Computed values

Calculations on rhombohedral Na2Li2TeSe(11-20) surface (R3m) (4.7 Å thick film) with PBEsol+D3(BJ) yield a calculated band gap of 2.38 eV.
Calculations on zinc blende SnGe with LDA (remark: doubtful) yield a density of states N(E) averaged over approximately EF ± 0.4 eV of 0.068 states/eV per atom.
With PBEsol, we obtain for titanium on the aluminum site in orthorhombic Sc2AlN3 (Immm) (-1.5% equibiaxial strain in (001) ∥ cubic {110}, replacing 1 in every 5) a length of lattice vector a of 3.015 Å, a unit cell dimension b of 4.353 Å, a cell length c of 9.238 Å, an average nearest-neighbor distance at the 6-coordinate dopant site of 2.111 Å and a lattice volume change on a per-atom basis of 0.333 %.
With PBE, we obtain for the (111) surface of AuCu3-type YSn3 (Pm-3m) (13.4 Å film) (remark: doubtful: it includes the strain energy of another functional's geometry) a specific surface energy of 0.39 J m-2.